First-principles data

At the r2SCAN+rVV10 level, orthorhombic SrGeOSe2 in P212121, orthorhombic shows an E_f of -1.6 eV/atom.
According to DFT (r2SCAN), monoclinic Ni2IrPt5Si8H in Cm, monoclinic (treated as non-magnetic) has an E_f of -0.6 eV/atom.
According to DFT (r2SCAN), monoclinic NdTaO4 in P21/c, monoclinic has an E_f of -3.5 eV/atom.
According to DFT (r2SCAN), orthorhombic TiWMnCo3Ge3 in Pmn21, orthorhombic has an E_f of -0.2 eV/atom.
According to DFT (r2SCAN), monoclinic CoIrP4 in P21, monoclinic has an E_f of -0.6 eV/atom.
At the DFT (r2SCAN) level, monoclinic Ag4Mg8ZnAl3Te16 in Pm, monoclinic shows an E_f of -0.7 eV/atom.
According to DFT (r2SCAN), Dy31SbO48 in R3 has an E_f of -3.8 eV/atom.
At the hybrid DFT (HSE06) level, tetragonal ordered Ge0.1Si0.9 in I-4, tetragonal shows an E_f of 0.0 eV/atom.
According to r2SCAN+rVV10, BaSn2P2 in R-3m has an E_f of -0.6 eV/atom.
At the hybrid DFT (HSE06) level, InGa3O3N2 in P63/mmc shows an E_f of -1.2 eV/atom.
According to r2SCAN+D4, Bi2TeS2 in Pnma has an E_f of -0.3 eV/atom.
At the DFT (r2SCAN) level, monoclinic MnFe3Pt5 in Cm, monoclinic shows an E_f of -0.3 eV/atom.
According to DFT (r2SCAN), tetragonal Nb4TlS2 in I4/mmm, tetragonal has an E_f of -0.6 eV/atom.
According to DFT (r2SCAN), tetragonal Ta2WAu in P4/nmm, tetragonal has an E_f of -0.1 eV/atom.
At the r2SCAN+D4 level, trigonal SbS in P-3m1, trigonal shows an E_f of -0.2 eV/atom.
At the DFT (r2SCAN) level, rhombohedral IrO3 in R-3c, rhombohedral shows an E_f of -0.6 eV/atom.